the reaction MoF6* → MoF5* + F* on Mo(110) precovered with 7.1 F per nm², 1.12 nm² cell by rev-vdW-DF2 (remark: this method missed its lab check on clean surfaces' barriers; the layer rearranges into a higher form than its reference, and a lower one may exist; an adsorbed state may be short-lived; no saddle, as the path falls straight to the products; further bonds break past the saddle; the top lies below the separated reactants or products) => E_max(proposed path) − E(adsorbed reactant) -0.03 eV
the reaction Ru(PhEt)(chd)* → Ru(PhEt)* + chd* on Ru(0001) precovered with 5.0 H per nm², 1.59 nm² cell, PhEt: ethylbenzene, chd: 1,3-cyclohexadiene by r2SCAN+rVV10//rev-vdW-DF2 (remark: the same calculation in rev-vdW-DF2 missed its lab check on clean surfaces' barriers; the search may have missed a lower arrangement of the layer; no saddle, and the path may rise further) => E_max(proposed path) − E(adsorbed reactant) 3.14 eV, energy of the highest point on the proposed path relative to the gas-phase reactant 0.83 eV
the reaction BH* → B* + H* on Rh(211) by RPBE//rev-vdW-DF2 (remark: no saddle was found on the path) => E_max(proposed path) − E(adsorbed reactant) 0.00 eV
the reaction SiH3F* → SiH2F* + H* on Ir(211) by rev-vdW-DF2 (remark: this method missed its lab check; it probably has a faster way to split; no saddle was found on the path) => E_max(proposed path) − E(adsorbed reactant) 0.01 eV, energy of the highest point on the proposed path relative to the gas-phase reactant -0.32 eV